Simulation summary

DFT-r2SCAN predicts that Ca₂Pd₃Zn (R-3m, no. 166) has a magnitude of e²qQ/h at the Pd site of 196 MHz, a highest zero-field quadrupole resonance frequency of the Pd nuclei of 54.4 MHz, an electric field gradient (EFG) V_zz at zinc nuclei of -6.64 ×10²¹ V/m², an EFG asymmetry parameter η at the Zn site of 0.00, a magnitude of e²qQ/h at the Zn site of 19.6 MHz and a highest zero-field quadrupole resonance frequency of the Zn nuclei of 5.88 MHz.
DFT-r2SCAN gives CaRhAs2 (I4/mmm) a N(E_F) of 0.45 per eV per atom.